{"compound": "amorphous SiO2 after drying, with 1.4 free OH/nm² and exposed, strained Si centers", "system": "C atom (bonded to 3 H and N; C-N 1.50 Å) of intact adsorbed Hf(NEtMe)4, adsorbate coverage of 0.69 per nm²", "method": "r2SCAN ΔSCF on r2SCAN+rVV10 geometries", "remark": "its lab check passed, but had no case like this; one small patch, and a learned potential made the glass; the surface is metastable, as it has a lower form; at best metastable, as a reacted form is lower", "binding energy Eb of the carbon 1s level with respect to the vacuum level of the surface without adsorbates (calibrated to one measured line) [eV]": 291.62}
{"compound": "MgO", "system": "B-H pair (B_{Mg}–H_{i}), lowest-energy structure taken separately for each charge", "method": "r²SCAN", "remark": "not checked against measurements", "charge-state +2 relaxation volume, Fermi level pinned to the valence band edge [Å³]": 7.1, "charge-state +2 relaxation volume, Fermi level pinned to the conduction band edge [Å³]": 26.7, "min. slope of formation energy vs. (001) biaxial tensile strain across orientational variants of the defect, q = +2, EF = VBM [meV/%]": -126, "largest (most positive) strain derivative of the formation energy among defect orientations, (001) biaxial tension, charge state +2, Fermi level at the valence band maximum [meV/%]": -91, "minimum ∂E_form/∂ε over orientations, uniaxial tension along [110] with lateral relaxation, charge state +2, Fermi level at Ev [meV/%]": -85, "strain coefficient of the formation energy (tension positive) for uniaxial loading along [110] with free lateral relaxation, most positive over orientations, charge +2, Fermi level at EV [meV/%]": -2}
{"compound": "a-HfO2 (6.7 OH/nm²)", "system": "reaction [C4H12NSi]* + Ru(tmm)(CO)3 → [C4H12NSi]Ru(tmm)(CO)2* + CO (Ru(tmm)(CO)3 = tricarbonyl(trimethylenemethane)ruthenium) at a full inhibitor layer of bis(dimethylamino)dimethylsilane (bound by SiMe2(NMe2)2 + H* → SiC4H12N* + C2H7N; 1.7 per nm²), 10 Pa gas pressure, 1.19 nm² cell", "method": "transition-state theory on rev-vdW-DF2//r2SCAN+rVV10", "remark": "not checked against measurements; an unconfirmed saddle; one patch of a glass that a learned potential made; with estimated vibrations", "log10 of the site-normalised net rate (s⁻¹) at 150 °C, parallel reactions not considered": -21.2, "log10 of the site-normalised net rate (s⁻¹) at 250 °C, parallel reactions not considered": -17.2, "log10 of the site-normalised net rate (s⁻¹) at 350 °C, parallel reactions not considered": -14.5}
{"compound": "CH3CH(ads) → CH2CH(ads) + H(ads) on the Ru(0001) surface", "method": "rev-vdW-DF2", "r(C···H) of the scissile bond in the transition structure [Å]": 1.54, "magnitude of the imaginary frequency at the transition state in the rigid-slab approximation [1/cm]": 869, "transition-state net Bader charge of the adsorbate [e]": -0.42, "ZPVE correction to the forward barrier height [eV]": -0.12}
{"compound": "(0001) surface of β-Si3N4 covered by 6.0 NH2 and 6.0 NH per nm²", "system": "reaction N-Ta(NMe2)4* + NH3 → N-Ta(NH2)(NMe2)3* + HNMe2 (co-reactant's ligand exchange; following N-H* + Ta(NMe2)5 → N-Ta(NMe2)4* + HNMe2; the grafted Ta is bonded to one NH of the surface), lateral cell area of 1.50 nm²", "method": "r2SCAN+rVV10", "remark": "not checked against measurements", "energy of adsorption before reaction, with negative values for bound states [eV]": -0.35, "energy of the separated products relative to the separated reactants [eV]": -0.12, "E(separated products, best site found) − E(separated reactants) [eV]": -0.22, "reaction energy ΔE, separated reactants → adsorbed products (before desorption) [eV]": -0.29, "product desorption energy [eV]": 0.17}
{"compound": "electron-induced dipolar dissociation of gaseous Y(SH)2 into Y(SH)⁺ and SH⁻", "method": "ωB97M-V//ωB97X-D3(BJ)", "remark": "not checked against measurements", "thermochemical threshold Eth(0 K) [eV]": 7.65}
{"compound": "amorphous phase of In-Ga-Zn-O with 1:3:6 cation stoichiometry", "system": "O atom (bonded to 3 Zn; 2.68 Å from the defect) at an O vacancy (charge +2; the missing O was bonded to 1 Ga and 3 Zn; nearest metals Zn at 2.2 Å, Ga at 2.5 Å, Zn at 2.6 Å, Zn at 2.7 Å and Zn at 3.4 Å)", "method": "LAK on r2SCAN geometries", "remark": "such values missed their lab check; a learned potential made the glass", "NQCC C_Q for ¹⁷O [MHz]": 3.88}
{"compound": "dissociative electron capture by gaseous SiH2Cl2 to give SiH2Cl⁻ and atomic chlorine", "method": "r2SCAN-D4//ωB97X-D3(BJ)", "remark": "not checked against measurements", "thermochemical threshold Eth(0 K) [eV]": 2.92}
{"compound": "bare (110) face of tungsten", "system": "reaction Hf(NMe2)4 → Hf(NMe2)3* + NMe2* (Hf(NMe2)4 = tetrakis(dimethylamido)hafnium) at a full inhibitor layer of ethanol (bound by EtOH → C2H5O* + ½ H2; 6.7 per nm²), less one molecule per cell,, 10 Pa gas pressure, 1.48 nm² cell", "method": "transition-state theory on rev-vdW-DF2//r2SCAN+rVV10", "remark": "not checked against measurements; from a constrained structure, not a true saddle; its electronic state is in doubt; the final products' energy is unknown; the reference layer relaxed to a lower form; with estimated vibrations", "log10 of the site-normalised net rate (s⁻¹) at 150 °C, parallel reactions not considered": -37.3, "log10 of the site-normalised net rate (s⁻¹) at 250 °C, parallel reactions not considered": -31.5, "log10 of the site-normalised net rate (s⁻¹) at 350 °C, parallel reactions not considered": -27.6}
{"compound": "TiCl4⁻ formation through loss of neutral NH3 in DEA to gaseous TiCl4(NH3)", "method": "ωB97M-V//ωB97X-D3(BJ)", "remark": "not checked against measurements", "thermochemical threshold Eth(0 K) [eV]": -2.45}
{"compound": "substitutional N at the O site in amorphous In2O3", "system": "O site with original O–In bond lengths of 2.12, 2.15, 2.17 and 2.47 Å, EF at the CBM, referenced to ½N2 and ½O2", "method": "DD-PBE0", "remark": "a learned potential made the glass; not checked against measurements, and a related check on crystals missed; a single hole may be bound too weakly; one site in one model", "charged-state formation energy (q = 0) [eV]": 4.61}
{"compound": "otherwise hydrogen-terminated Si(001) 2x1 surface", "system": "reaction SiH2* → Si* + H2(g) (elimination from an adsorbed fragment; the group's H leaves with one of its own H atoms) bridging the two atoms of one dimer (Si and Si), lateral cell area of 2.36 nm²", "method": "HSE06-D3(BJ)//r2SCAN+rVV10", "remark": "not checked against measurements; a higher saddle may lie on the way", "energy barrier [eV]": 1.94, "reverse barrier relative to an intermediate state [eV]": 1.30}